Calculated properties

- MgCu6Zn6 (P6/mmm): r2SCAN meta-GGA lattice constant a 4.923 Å, lattice constant c 8.388 Å, density 7.525 g/cm³, mean distance to the nearest neighbour 2.532 Å, shortest distance between two atoms 2.462 Å
- TiTa5W6 (Immm, #71): r2SCAN meta-GGA lattice constant a 4.553 Å, lattice constant b 6.432 Å, lattice constant c 13.65 Å, density 17.08 g/cm³, mean distance to the nearest neighbour 2.778 Å, shortest distance between two atoms 2.767 Å
- rocksalt hafnium carbide (Fm-3m, #225): r2SCAN meta-GGA lattice constant a 4.641 Å; vs experiment: a = 4.636 Å (powder, X-ray diffraction)
- HfAu2 (I4/mmm): r2SCAN meta-GGA lattice constant a 3.550 Å, lattice constant c 8.697 Å; vs experiment: a = 3.52 Å (MoSi2 type)
- ZrSn2S5Se (Cm, #8), Te(S) defect (site 2 of 5), 1 in 15: r2SCAN+D3(BJ) lattice constant a 13.76 Å, lattice constant b 3.706 Å, lattice constant c 8.919 Å, mean distance from the doped site to its 3 nearest neighbours 2.859 Å, change in volume per atom 2.700 %
- Cu2ZnI4 (P-42m, #111), Ga(Zn) defect, 1 in 4: HSE06 hybrid DFT lattice constant a 6.152 Å, lattice constant c 6.045 Å, mean distance from the doped site to its 4 nearest neighbours 2.826 Å, change in volume per atom 1.620 %
- Mg2C (Fm-3m), Pd substituting for Mg, 1 in 32: r2SCAN meta-GGA lattice constant a 5.422 Å, mean distance from the doped site to its 4 nearest neighbours 2.464 Å, change in volume per atom 0.008 %
- Ru2Ni3Al5 (Cmmm, #65): r2SCAN meta-GGA lattice constant a 4.064 Å, lattice constant b 20.38 Å, lattice constant c 2.997 Å, density 6.865 g/cm³, mean distance to the nearest neighbour 2.489 Å, mean distance from Al to its 14 nearest neighbours 2.695 Å
- CaMg3O4 (Pmmm), F substituting for O (site 2 of 3), 1 in 16: r2SCAN meta-GGA lattice constant a 3.096 Å, lattice constant b 4.477 Å, lattice constant c 6.253 Å, mean distance from the doped site to its 6 nearest neighbours 2.291 Å, change in volume per atom 3.011 %
- ThOPo (P4/nmm): DFT (PBEsol) lattice constant a 4.051 Å, lattice constant c 8.737 Å
- RuPtNiAl3 (P4mm, #99): r2SCAN meta-GGA lattice constant a 3.031 Å, lattice constant c 8.573 Å
- A15 Mo3Pt, Li(Pt) defect, 1 in 8: r2SCAN meta-GGA lattice constant a 4.973 Å, mean distance from the doped site to its 12 nearest neighbours 2.736 Å, change in volume per atom -0.679 %
- ordered Cd0.375Hg0.125Zn0.5Te (R3m, #160): r2SCAN meta-GGA lattice constant a 4.473 Å, lattice constant c 88.27 Å
- Zr3Nb2MoN6 (P-6m2, #187), O(N) defect (site 2 of 3), 4.17% O: r2SCAN meta-GGA lattice constant a 3.037 Å, lattice constant c 16.80 Å, mean distance from the doped site to its 6 nearest neighbours 2.280 Å, change in volume per atom 0.103 %
- AlB2-type magnesium diboride, Zr(Mg) defect, 1 in 24: r2SCAN meta-GGA lattice constant a 3.073 Å, lattice constant c 3.516 Å, mean distance from the doped site to its 12 nearest neighbours 2.503 Å, change in volume per atom 0.487 %
- ilmenite lithium niobate, Sn(Li) defect, 1 in 8: HSE06 hybrid DFT lattice constant a 5.267 Å, lattice constant c 14.70 Å, mean distance from the doped site to its 6 nearest neighbours 2.377 Å, change in volume per atom 5.587 %
- monazite-type bismuth phosphate, Sb(P) defect, 1 in 4: r2SCAN meta-GGA lattice constant a 6.675 Å, lattice constant b 7.121 Å, lattice constant c 8.014 Å, mean distance from the doped site to its 4 nearest neighbours 1.900 Å, change in volume per atom 7.950 %
- cadmium cyanamide (R-3m, #166), vanadium atom occupying a cadmium lattice site, 12.5% V: HSE06 hybrid DFT lattice constant a 3.536 Å, lattice constant c 14.45 Å, mean distance from the doped site to its 6 nearest neighbours 2.249 Å, change in volume per atom -2.188 %
- PtTe (R-3m), Ca substituting for Pt, 7.14% Ca: r2SCAN+rVV10 lattice constant a 4.013 Å, lattice constant c 20.35 Å, mean distance from the doped site to its 6 nearest neighbours 2.976 Å, change in volume per atom 3.062 %
- TiRh2Sn (I4/mmm, #139), Mn(Ti) defect, 1 in 8: r2SCAN meta-GGA lattice constant a 4.142 Å, lattice constant c 7.229 Å, mean distance from the doped site to its 12 nearest neighbours 2.827 Å, change in volume per atom -0.062 %
- Au7Zn (Fm-3m, #225), In(Zn) defect, 1 in 4: r2SCAN meta-GGA lattice constant a 8.215 Å, mean distance from the doped site to its 12 nearest neighbours 2.960 Å, change in volume per atom 1.050 %
- Ru3PtPd2Si3 (Pm, #6): r2SCAN meta-GGA lattice constant a 6.094 Å, lattice constant b 3.771 Å, lattice constant c 6.176 Å
- Hf6RhSn2 (P-62m, #189): r2SCAN meta-GGA lattice constant a 7.969 Å, lattice constant c 3.448 Å
- Fe11BrO16 (Pmm2): r2SCAN meta-GGA lattice constant a 6.010 Å, lattice constant b 6.130 Å, lattice constant c 8.575 Å
- Hf4Zr3C2N5 (Cm), S substituting for C (next to 3 Hf and 3 Zr), 1 in 6: r2SCAN meta-GGA lattice constant a 5.656 Å, lattice constant b 3.265 Å, lattice constant c 18.71 Å, mean distance from the doped site to its 6 nearest neighbours 2.496 Å, change in volume per atom 1.714 %
- NaAg2InCl6 (R3), Cd substituting for In, 14.3% Cd: r2SCAN meta-GGA lattice constant a 6.786 Å, lattice constant c 18.28 Å, mean distance from the doped site to its 6 nearest neighbours 2.642 Å, change in volume per atom -0.015 %
- ScIn2Hf4N7 (C2/m), Al substituting for In, 1 in 4: r2SCAN meta-GGA lattice constant a 13.97 Å, lattice constant b 3.194 Å, lattice constant c 7.865 Å, mean distance from the doped site to its 6 nearest neighbours 2.151 Å, change in volume per atom -2.471 %
- Mo3VSe7Te (P3m1, #156), S(Se) defect (site 4 of 7), 1 in 21: r2SCAN+D3(BJ) lattice constant a 3.332 Å, lattice constant c 26.06 Å, mean distance from the doped site to its 3 nearest neighbours 2.364 Å, change in volume per atom -0.462 %
- Sc3ZrO6 (P2_1/m, #11), N(O) defect (site 2 of 6), 1 in 24: r2SCAN meta-GGA lattice constant a 8.538 Å, lattice constant b 3.118 Å, lattice constant c 8.729 Å, mean distance from the doped site to its 4 nearest neighbours 2.048 Å, change in volume per atom 0.232 %
- Rb5RhSeO2 (P4/mmm, #123): r2SCAN meta-GGA lattice constant a 5.604 Å, lattice constant c 9.278 Å
- β-Mn-type Mo3Al2C: r2SCAN meta-GGA lattice constant a 6.857 Å; vs experiment: a = 6.865 Å (β-Mn type, cubic, nominal composition)
- ordered PbS0.5Se0.5 (Fmmm, #69): r2SCAN meta-GGA lattice constant a 8.589 Å, lattice constant b 12.16 Å, lattice constant c 17.20 Å, density 7.773 g/cm³, mean distance to the nearest neighbour 3.010 Å, shortest distance between two atoms 2.987 Å